compound  symmetry  case  method  remark  result
Co3Pt4Cu  P4/mmm  -  PBEsol+DMFT  -  long-time d-shell moment in the paramagnet (maximum over sites) 1.500 μB; maximum short-time (τ = 0) d-shell moment 1.889 μB; quasiparticle mass enhancement 3.140
Pt6Ni5Si  Cmmm  -  PBEsol+DMFT  -  long-time d-shell moment in the paramagnet (maximum over sites) 0.403 μB; maximum short-time (τ = 0) d-shell moment 1.065 μB; quasiparticle mass enhancement 1.826
L12 ZrRh3  -  -  PBEsol+DMFT  -  long-time d-shell moment in the paramagnet (maximum over sites) 0.051 μB; maximum short-time (τ = 0) d-shell moment 1.248 μB
Mn2CoPtNi2Al2  P-4m2  neutral Al-on-Pt antisite, 32-atom cell  PBEsol+DMFT  -  long-time d-shell moment in the paramagnet (maximum over sites) 3.363 μB; maximum short-time (τ = 0) d-shell moment 3.551 μB
Ti3Ga5  Pmmm  neutral Ga vacancy (VGa) (site 1 of 4), 32-atom cell  PBEsol+DMFT  -  long-time d-shell moment in the paramagnet (maximum over sites) 0.343 μB; maximum short-time (τ = 0) d-shell moment 1.650 μB
Ti3VC2N2  P4/mmm  -  PBEsol+DMFT  -  long-time d-shell moment in the paramagnet (maximum over sites) 0.300 μB; maximum short-time (τ = 0) d-shell moment 1.752 μB
Mo2VSe2Te4  P3m1  neutral Se-on-Te antisite (site 1 of 4), 36-atom cell  PBEsol+DMFT  -  long-time d-shell moment in the paramagnet (maximum over sites) 0.728 μB; maximum short-time (τ = 0) d-shell moment 1.913 μB
CuMnBiSe3  P21/m  (001) surface plane, 16.5 Å film  PBEsol+DMFT  not the ground state  long-time d-shell moment in the paramagnet (maximum over sites) 4.813 μB; maximum short-time (τ = 0) d-shell moment 4.833 μB
Ru3FeGa2  P4/mmm  -  PBEsol+DMFT  -  long-time d-shell moment in the paramagnet (maximum over sites) 2.459 μB; maximum short-time (τ = 0) d-shell moment 2.733 μB
Cr2Pd2AgAu3  Fmmm  -  PBEsol+DMFT  -  long-time d-shell moment in the paramagnet (maximum over sites) 4.465 μB; maximum short-time (τ = 0) d-shell moment 4.531 μB
barium iron niobate  Fm-3m  Cl-on-O substitution (ClO), 1 in 24  PBEsol+DMFT  not the ground state  long-time d-shell moment in the paramagnet (maximum over sites) 4.722 μB; maximum short-time (τ = 0) d-shell moment 4.749 μB
YCo9Si2  I41/amd  -  PBEsol+DMFT  -  long-time d-shell moment in the paramagnet (maximum over sites) 0.585 μB; maximum short-time (τ = 0) d-shell moment 1.503 μB
Co2AuSn  Pmmm  In-on-Au substitution (InAu), under +1% of biaxial strain in the (100) plane ({110} on the underlying tetragonal axes), 12.5% In  PBEsol+DMFT  -  long-time d-shell moment in the paramagnet (maximum over sites) 0.545 μB; maximum short-time (τ = 0) d-shell moment 1.482 μB
Ti4AgAu5  Cmmm  -  PBEsol+DMFT  -  long-time d-shell moment in the paramagnet (maximum over sites) 0.440 μB; maximum short-time (τ = 0) d-shell moment 1.706 μB; quasiparticle mass enhancement 1.404
ZrNbAl4  F-43m  Hf-on-Zr substitution (HfZr), 1 in 4  PBEsol+DMFT  -  long-time d-shell moment in the paramagnet (maximum over sites) 0.087 μB; maximum short-time (τ = 0) d-shell moment 1.745 μB
MnB2  C2/m  -  PBEsol+DMFT  -  long-time d-shell moment in the paramagnet (maximum over sites) 0.421 μB; maximum short-time (τ = 0) d-shell moment 1.902 μB; quasiparticle mass enhancement 1.512
Nb2MoCrN4  C2/m  neutral Cr-on-Nb antisite, 32-atom cell  PBEsol+DMFT  -  long-time d-shell moment in the paramagnet (maximum over sites) 2.673 μB; maximum short-time (τ = 0) d-shell moment 2.955 μB
TiRh6Al5  Cmmm  -  PBEsol+DMFT  -  long-time d-shell moment in the paramagnet (maximum over sites) 0.092 μB; maximum short-time (τ = 0) d-shell moment 1.517 μB; quasiparticle mass enhancement 1.107
YMnRuC2  I-4m2  neutral Ru vacancy (VRu), 25-atom cell  PBEsol+DMFT  -  long-time d-shell moment in the paramagnet (maximum over sites) 0.538 μB; maximum short-time (τ = 0) d-shell moment 1.942 μB
MgTiFe4  F-43m  Mn-on-Ti substitution (MnTi), 1 in 4  PBEsol+DMFT  -  long-time d-shell moment in the paramagnet (maximum over sites) 3.578 μB; maximum short-time (τ = 0) d-shell moment 3.724 μB
MnTe2  Cmcm  Al substituting for Mn, 1 in 8  PBEsol+DMFT  -  long-time d-shell moment in the paramagnet (maximum over sites) 3.425 μB; maximum short-time (τ = 0) d-shell moment 3.600 μB
Sc2ZrCo3  P-3m1  -  PBEsol+DMFT  -  long-time d-shell moment in the paramagnet (maximum over sites) 0.341 μB; maximum short-time (τ = 0) d-shell moment 1.442 μB
SrLaTi2O6  P4/mmm  -  PBEsol+DMFT  -  long-time d-shell moment in the paramagnet (maximum over sites) 0.164 μB; maximum short-time (τ = 0) d-shell moment 1.266 μB; quasiparticle mass enhancement 1.350
Fe2TlSe2  I4/mmm  Cu-on-Fe substitution (CuFe), 1 in 10  PBEsol+DMFT  -  long-time d-shell moment in the paramagnet (maximum over sites) 2.861 μB; maximum short-time (τ = 0) d-shell moment 2.989 μB